hybrid DFT (HSE06) run on (11-20) Sr2IrZn surface (R3m, #160), 15.1-Å-thick slab (remark: doubtful: it includes the strain energy of another functional's geometry) finished: surface formation energy = 0.69 J m-2